Calculated properties

rev-vdW-DF2 predicts that Ge2SbGaS5 (P3m1) (remark: doubtful: the gap is so narrow that the bands may be inverted) has a hole eff. mass (directional harmonic avg.) of 0.691 m_0.
PW91 gives Al2B3N4P (Imm2) (+3.38% shear strain between [001] and [100]) (remark: doubtful) a hole eff. mass (directional harmonic avg.) of 0.428 m_0.
rev-vdW-DF2 predicts that WMo$_3$Se$_2$Te$_6$ (P3m1, #156) (under uniaxial strain of +1.5% in the [1$\bar{1}$00] direction) has a hole eff. mass (directional harmonic avg.) of 1.621 m_0, a strain energy E$_s$ of 2.057 meV atom⁻¹ and a uniaxial stress σ (positive in tension) of 1.874 GPa.
DFT (r2SCAN) gives K$_5$LiS$_6$ (Amm2, #38) a hole eff. mass (directional harmonic avg.) of 2.189 m_0.
GFN1-xTB (tight binding) gives W$_3$MoSe$_8$ (Imm2, #44) a hole eff. mass (directional harmonic avg.) of 1.143 m_0.
PBE+D3(BJ)-ATM gives BaSrHf2O6 (P4/mmm) (-2% uniaxial strain along [010]) a hole eff. mass (directional harmonic avg.) of 1.306 m_0, a strain energy E$_s$ of 4.341 meV atom⁻¹ and a uniaxial stress σ (positive in tension) of -4.838 GPa.
DFT (PBE) gives Cd$_3$ZnSe$_2$Te$_2$ (P3m1, #156) (remark: doubtful: the gap is so narrow that the bands may be inverted) a hole eff. mass (directional harmonic avg.) of 0.158 m_0.
PBE+D3 predicts that natrite (disodium carbonate) (under uniaxial strain of +3% in the [001] direction) has a hole eff. mass (directional harmonic avg.) of 2.829 m_0, a strain energy E$_s$ of 1.573 meV atom⁻¹ and a uniaxial stress σ (positive in tension) of 1.424 GPa.
DFT (PBEsol) predicts that La2ZnTiO6 (Fm-3m) (remark: doubtful) has a hole eff. mass (directional harmonic avg.) of 0.756 m_0.
PBE+D3(BJ) predicts that AsSbCl3I3 (P3, no. 143) (remark: doubtful) has a hole eff. mass (directional harmonic avg.) of 1.623 m_0.
DFT (r2SCAN) predicts that Pb2HfZrO6 (P4/mmm) (remark: doubtful) has a hole eff. mass (directional harmonic avg.) of 1.640 m_0.
DFT (r2SCAN) predicts that Mg$_3$Cd$_2$Zn$_3$Se$_8$ (Cmm2, #35) has a hole eff. mass (directional harmonic avg.) of 0.401 m_0.
DFT (r2SCAN) predicts that NaCl-type strontium monotelluride (+1.6% (001) biaxial strain) has a hole eff. mass (directional harmonic avg.) of 0.392 m_0, a strain energy E$_s$ of 4.905 meV atom⁻¹ and a mean in-plane stress σ$_∥$ (positive = tensile) of 1.306 GPa.
GFN1-xTB (tight binding) gives W$_2$Mo$_2$SSe$_7$ (P3m1, #156) (-1.6% (0001) biaxial strain) a hole eff. mass (directional harmonic avg.) of 1.189 m_0, a strain energy E$_s$ of 5.665 meV atom⁻¹ and a mean in-plane stress σ$_∥$ (positive = tensile) of -3.056 GPa.
DFT (PBEsol) predicts that Zr$_3$SiO$_8$ (Amm2, #38) (lattice fixed to that of Zr$_3$TiO$_8$) has a hole eff. mass (directional harmonic avg.) of 2.652 m_0.
DFT (PBE) gives HfGeSi$_2$O$_8$ (Pmmm, #47) (under uniaxial strain of +2.4% in the [100] direction) a hole eff. mass (directional harmonic avg.) of 1.691 m_0, a strain energy E$_s$ of 6.337 meV atom⁻¹ and a uniaxial stress σ (positive in tension) of 8.664 GPa.
TPSS gives Pb$_2$TiSnO$_6$ (Pmm2, #25) (+1.5% (010) biaxial strain) a hole eff. mass (directional harmonic avg.) of 0.597 m_0.
DFT (PBEsol) predicts that AlNbO$_4$ (aluminum orthoniobate) (Pbcn, #60) ((001) plane strained biaxially by +2.4%, remaining dimensions unchanged) has a hole eff. mass (directional harmonic avg.) of 1.491 m_0, a strain energy E$_s$ of 18.91 meV atom⁻¹ and a mean in-plane stress σ$_∥$ (positive = tensile) of 11.95 GPa.
DFT (PBEsol) gives RbCdF3 (Pm-3m) (on the lattice of CsCdF3) (remark: doubtful) a hole eff. mass (directional harmonic avg.) of 0.943 m_0.
DFT (r2SCAN) gives La$_2$YAl$_3$O$_9$ (P$\bar{3}$m1, #164) (+1.6% [11$\bar{2}$0] uniaxial strain, lateral dimensions fixed) a hole eff. mass (directional harmonic avg.) of 0.881 m_0, a strain energy E$_s$ of 3.458 meV atom⁻¹ and a uniaxial stress σ (positive in tension) of 6.419 GPa.
DFT (PBE) gives GaY$_2$BN$_4$ (Pm, #6) (remark: doubtful) a hole eff. mass (directional harmonic avg.) of 0.692 m_0.
BLYP predicts that TiSiO4 (P-3m1) has a hole eff. mass (directional harmonic avg.) of 1.125 m_0.
DFT (PBE) predicts that Cu$_2$PbO$_2$ (C2/c, #15) (remark: doubtful) has a hole eff. mass (directional harmonic avg.) of 1.469 m_0.
DFT (LDA) gives GaAlSbAs (R3m, #160) a hole eff. mass (directional harmonic avg.) of 0.121 m_0, a Hill shear modulus of 38.14 GPa, an isotropic Young's modulus in the Voigt–Reuss–Hill (VRH) scheme of 95.48 GPa, an elastic constant C$_{11}$ of 122.4 GPa and an elastic constant C$_{12}$ of 38.92 GPa.